{"compound": "SnY₂CaO₆", "space_group": "R3, No. 146", "method": "r2SCAN", "Y 4d electron count per atom (filled states)": 1.2, "barycentre of the filled part of the Y 4d band referenced to the valence band edge Ev [eV]": -1.94, "Sn 5s electron count per atom (filled states)": 0.7, "barycentre of the filled part of the Sn 5s band referenced to the valence band edge Ev [eV]": -6.56, "Sn 5p electron count per atom (filled states)": 0.9, "barycentre of the filled part of the Sn 5p band referenced to the valence band edge Ev [eV]": -3.05}
{"compound": "Co₃P₄O₁₄", "space_group": "P1̄, No. 2", "method": "r²SCAN+U", "Co 3d electron count per atom (filled states)": 6.9, "barycentre of the filled part of the Co 3d band referenced to the valence band edge Ev [eV]": -4.35, "P 3p electron count per atom (filled states)": 1.1, "barycentre of the filled part of the P 3p band referenced to the valence band edge Ev [eV]": -6.00, "O 2p electron count per atom (filled states)": 5.0, "barycentre of the filled part of the O 2p band referenced to the valence band edge Ev [eV]": -3.64}
{"compound": "BaP₃", "space_group": "C2/m, No. 12", "method": "r2SCAN", "Ba 5p electron count per atom (filled states)": 6.0, "barycentre of the filled part of the Ba 5p band referenced to the valence band edge Ev [eV]": -13.53, "P 3p electron count per atom (filled states)": 3.8, "barycentre of the filled part of the P 3p band referenced to the valence band edge Ev [eV]": -3.65}
{"compound": "La₂Ge₂Bi", "space_group": "P4/mbm, No. 127", "method": "r²SCAN+rVV10", "Ge 4p electron count per atom (filled states)": 2.7, "Ge 4p-band center vs. EF (occupied states) [eV]": -2.54, "Bi 6s electron count per atom (filled states)": 1.7, "Bi 6s-band center vs. EF (occupied states) [eV]": -11.15, "Bi 6p electron count per atom (filled states)": 3.1, "Bi 6p-band center vs. EF (occupied states) [eV]": -2.98}
{"compound": "Ca11AlBi9", "space_group": "Iba2", "method": "r²SCAN+rVV10", "Al 3p electron count per atom (filled states)": 2.1, "Bi 6s electron count per atom (filled states)": 1.8, "barycentre of the filled part of the Bi 6s band referenced to the valence band edge Ev [eV]": -10.42, "Bi 6p electron count per atom (filled states)": 4.6, "barycentre of the filled part of the Bi 6p band referenced to the valence band edge Ev [eV]": -1.84}
{"compound": "La₇BBr₁₂", "space_group": "R3̄, No. 148", "method": "r²SCAN+rVV10", "Br 4p electron count per atom (filled states)": 5.3, "barycentre of the filled part of the Br 4p band referenced to the valence band edge Ev [eV]": -4.71}
{"compound": "HfTi5C6", "space_group": "C2/m", "method": "r2SCAN", "Hf 5d electron count per atom (filled states)": 2.9, "Ti 3d electron count per atom (filled states)": 2.7, "C 2p electron count per atom (filled states)": 3.3, "C 2p-band center vs. EF (occupied states) [eV]": -3.00}
{"compound": "Y2ScP3", "space_group": "P-3m1", "method": "r2SCAN", "Y 4d electron count per atom (filled states)": 2.0, "Sc 3d electron count per atom (filled states)": 1.7, "P 3p electron count per atom (filled states)": 4.0, "P 3p-band center vs. EF (occupied states) [eV]": -2.31}
{"compound": "NiIrZn", "space_group": "I4mm", "method": "r2SCAN", "Ni 3d electron count per atom (filled states)": 8.8, "Ni 3d-band center vs. EF (occupied states) [eV]": -2.17, "Ir 5d electron count per atom (filled states)": 8.1, "Ir 5d-band center vs. EF (occupied states) [eV]": -3.32, "Zn 3d electron count per atom (filled states)": 10, "Zn 3d-band center vs. EF (occupied states) [eV]": -7.51}
{"compound": "MgCe₂N₂Se₂", "space_group": "C2/m, No. 12", "method": "r2SCAN", "Se 4p electron count per atom (filled states)": 4.8, "barycentre of the filled part of the Se 4p band referenced to the valence band edge Ev [eV]": -2.03}
{"compound": "CrTi₃B₄", "space_group": "Pm, No. 6", "method": "r2SCAN", "Ti 3d electron count per atom (filled states)": 2.8, "Ti 3d-band center vs. EF (occupied states) [eV]": -2.04, "Cr 3d electron count per atom (filled states)": 5.1, "Cr 3d-band center vs. EF (occupied states) [eV]": -2.00, "B 2p electron count per atom (filled states)": 2.6, "B 2p-band center vs. EF (occupied states) [eV]": -3.80}
{"compound": "C₁₁H₁₇N₅O₅", "space_group": "C2, No. 5", "method": "r²SCAN+rVV10", "N 2p electron count per atom (filled states)": 3.6, "barycentre of the filled part of the N 2p band referenced to the valence band edge Ev [eV]": -4.55}
{"compound": "Hf3Ni4Bi2Sb2", "space_group": "I-42m", "method": "r2SCAN", "Hf 5d electron count per atom (filled states)": 3.1, "barycentre of the filled part of the Hf 5d band referenced to the valence band edge Ev [eV]": -2.44, "Ni 3d electron count per atom (filled states)": 8.9, "barycentre of the filled part of the Ni 3d band referenced to the valence band edge Ev [eV]": -2.00, "Bi 6s electron count per atom (filled states)": 1.6, "barycentre of the filled part of the Bi 6s band referenced to the valence band edge Ev [eV]": -11.54}
{"compound": "Ge2SiS6", "space_group": "Ibam", "method": "r2SCAN", "Ge 4s electron count per atom (filled states)": 1.2, "barycentre of the filled part of the Ge 4s band referenced to the valence band edge Ev [eV]": -10.18, "Ge 4p electron count per atom (filled states)": 2.1, "Si 3p electron count per atom (filled states)": 2.2, "S 3p electron count per atom (filled states)": 4.5, "barycentre of the filled part of the S 3p band referenced to the valence band edge Ev [eV]": -2.48}
{"compound": "Sn₂Co₂Hf", "space_group": "Pmmn, No. 59", "method": "r2SCAN", "Sn 5p electron count per atom (filled states)": 2.8, "Sn 5p-band center vs. EF (occupied states) [eV]": -3.61}
{"compound": "C₉H₁₅N₅O₃", "space_group": "P1̄, No. 2", "method": "r²SCAN+rVV10", "N 2p electron count per atom (filled states)": 3.4, "barycentre of the filled part of the N 2p band referenced to the valence band edge Ev [eV]": -5.45}
{"compound": "Al₂SrAs₂O₇", "space_group": "R32, No. 155", "method": "r2SCAN", "O 2p electron count per atom (filled states)": 5.1, "barycentre of the filled part of the O 2p band referenced to the valence band edge Ev [eV]": -2.81}
{"compound": "TaAgO₂F₂", "space_group": "P2₁/m, No. 11", "method": "r2SCAN", "F 2p electron count per atom (filled states)": 5.6, "barycentre of the filled part of the F 2p band referenced to the valence band edge Ev [eV]": -4.46}
{"compound": "ordered Hf₀.₅Zr₀.₅Pt₂Zn", "space_group": "P4/mmm, No. 123", "method": "r2SCAN", "Zn 3d electron count per atom (filled states)": 9.9, "Zn 3d-band center vs. EF (occupied states) [eV]": -8.09}
{"compound": "Cu₂RbI₃", "space_group": "Cmcm, No. 63", "method": "r²SCAN+rVV10", "Rb 4p electron count per atom (filled states)": 6.0, "barycentre of the filled part of the Rb 4p band referenced to the valence band edge Ev [eV]": -11.10, "Cu 3d electron count per atom (filled states)": 9.9, "barycentre of the filled part of the Cu 3d band referenced to the valence band edge Ev [eV]": -1.36, "I 5p electron count per atom (filled states)": 5.5, "barycentre of the filled part of the I 5p band referenced to the valence band edge Ev [eV]": -2.80}
{"compound": "Cs2CuNi3F12", "space_group": "R-3m", "method": "r²SCAN+U", "Cs 5p electron count per atom (filled states)": 6.0, "Cs 5p-band center vs. EF (occupied states) [eV]": -5.70, "Cu 3d electron count per atom (filled states)": 8.7, "Cu 3d-band center vs. EF (occupied states) [eV]": -5.42, "Ni 3d electron count per atom (filled states)": 8.0, "Ni 3d-band center vs. EF (occupied states) [eV]": -2.41}
{"compound": "TiFe₂Sb", "space_group": "Fm3̄m, No. 225", "method": "r2SCAN", "Sb 5p electron count per atom (filled states)": 3.7, "Sb 5p-band center vs. EF (occupied states) [eV]": -5.16}
{"compound": "BaSrCdSbP", "space_group": "Cmc21", "method": "r²SCAN+rVV10", "Sb 5p electron count per atom (filled states)": 4.8, "barycentre of the filled part of the Sb 5p band referenced to the valence band edge Ev [eV]": -1.55, "P 3p electron count per atom (filled states)": 4.8, "barycentre of the filled part of the P 3p band referenced to the valence band edge Ev [eV]": -1.81}
{"compound": "Tl₅LaPo₄", "space_group": "C2/m, No. 12", "method": "r²SCAN+rVV10", "Tl 6p electron count per atom (filled states)": 1.2, "barycentre of the filled part of the Tl 6p band referenced to the valence band edge Ev [eV]": -3.12, "Po 6p electron count per atom (filled states)": 4.3, "barycentre of the filled part of the Po 6p band referenced to the valence band edge Ev [eV]": -1.82}
{"compound": "PbC₁₂N₄H₁₀Cl₂", "space_group": "P1̄, No. 2", "method": "r²SCAN+rVV10", "Pb 6s electron count per atom (filled states)": 2.0, "barycentre of the filled part of the Pb 6s band referenced to the valence band edge Ev [eV]": -5.67, "Pb 6p electron count per atom (filled states)": 1.0, "barycentre of the filled part of the Pb 6p band referenced to the valence band edge Ev [eV]": -2.57, "C 2p electron count per atom (filled states)": 2.7, "barycentre of the filled part of the C 2p band referenced to the valence band edge Ev [eV]": -5.28}
{"compound": "Au₅Pd₃La₄", "space_group": "Pm, No. 6", "method": "r2SCAN", "La 5d electron count per atom (filled states)": 2.1, "La 5d-band center vs. EF (occupied states) [eV]": -2.71, "La 4f electron count per atom (filled states)": 0.2, "La 4f-band center vs. EF (occupied states) [eV]": -2.54, "Pd 4d electron count per atom (filled states)": 9.3, "Pd 4d-band center vs. EF (occupied states) [eV]": -3.07}
{"compound": "C₁₁H₁₄N₂O₃", "space_group": "P1, No. 1", "method": "r²SCAN+rVV10", "C 2p electron count per atom (filled states)": 2.7, "barycentre of the filled part of the C 2p band referenced to the valence band edge Ev [eV]": -5.64, "H 1s electron count per atom (filled states)": 0.7, "barycentre of the filled part of the H 1s band referenced to the valence band edge Ev [eV]": -6.06, "O 2p electron count per atom (filled states)": 4.3, "barycentre of the filled part of the O 2p band referenced to the valence band edge Ev [eV]": -4.57}
{"compound": "ZnCo₆Hf₅", "space_group": "Immm, No. 71", "method": "r2SCAN", "Hf 5d electron count per atom (filled states)": 3.2, "Hf 5d-band center vs. EF (occupied states) [eV]": -2.61, "Co 3d electron count per atom (filled states)": 7.8, "Co 3d-band center vs. EF (occupied states) [eV]": -2.20, "Zn 3d electron count per atom (filled states)": 9.9, "Zn 3d-band center vs. EF (occupied states) [eV]": -7.01}
{"compound": "YbHgPb", "space_group": "P63/mmc", "method": "r2SCAN", "Pb 6s electron count per atom (filled states)": 1.5, "Pb 6s-band center vs. EF (occupied states) [eV]": -8.92, "Pb 6p electron count per atom (filled states)": 3.1, "Pb 6p-band center vs. EF (occupied states) [eV]": -2.51}
{"compound": "Bi₂Pd₃Ba", "space_group": "C2/m, No. 12", "method": "r2SCAN", "Bi 6p electron count per atom (filled states)": 3.6, "Bi 6p-band center vs. EF (occupied states) [eV]": -2.96}
{"compound": "IrSrNaCl₆", "space_group": "P3̄1c, No. 163", "method": "r²SCAN+rVV10", "Ir 5d electron count per atom (filled states)": 7.4, "barycentre of the filled part of the Ir 5d band referenced to the valence band edge Ev [eV]": -2.14, "Cl 3p electron count per atom (filled states)": 5.5, "barycentre of the filled part of the Cl 3p band referenced to the valence band edge Ev [eV]": -3.01}
{"compound": "Cd(NH3)2S", "space_group": "C2/c", "method": "r²SCAN+rVV10", "Cd 4d electron count per atom (filled states)": 10, "barycentre of the filled part of the Cd 4d band referenced to the valence band edge Ev [eV]": -7.53, "N 2p electron count per atom (filled states)": 4.4, "barycentre of the filled part of the N 2p band referenced to the valence band edge Ev [eV]": -6.45, "H 1s electron count per atom (filled states)": 0.5, "barycentre of the filled part of the H 1s band referenced to the valence band edge Ev [eV]": -7.90}